YSe deposited on GaN(000$\bar{1}$) was studied in r2SCAN with HSE06 band edges (remark: this method failed its lab check), where its electron barrier equals 0.13 eV and its hole barrier equals 3.02 eV.

ReB$_2$ deposited on c-BN(110) was studied in r2SCAN with HSE06 band edges (remark: this method failed its lab check), where its electron barrier equals 3.09 eV and its hole barrier equals 2.69 eV.

ScAg deposited on InAs(110) was studied in r2SCAN with HSE06 band edges (remark: this method failed its lab check), where its electron barrier equals -0.51 eV and its hole barrier equals 0.76 eV.

AgCoO$_2$(0001) (P6$_3$/mmc) contacted by Ti$_5$Si$_3$(10$\bar{1}$0) (P6$_3$/mcm) was studied in r2SCAN+rVV10 with HSE06 band edges (remark: this method failed a lab check: a barrier's change between two metals on one substrate), where its electron barrier equals 1.45 eV and its hole barrier equals 1.34 eV.